First-principles data

[DFT-PBEsol] hexagonal ordered Sn0.5Ge0.5 (No. 186), (10-10) surface plane, 3.7 Å film, hydrogen-capped: EA = 3.71 eV
[MACE-MPA-0+D3(BJ) (machine-learned potential)] monoclinic BaCuBiSe3 (No. 11): average volume per atom = 27.5 Å^3/atom
[DFT-r2SCAN] rhombohedral Sc4Au3Ge (No. 166): lattice parameter a = 4.753 Å, c lattice constant = 23.71 Å
[HISS+SOC] Rb2AgNbS4, (010)-oriented film, about 14 Å thick, with O for the outermost S: calculated direct band gap = 3.473 eV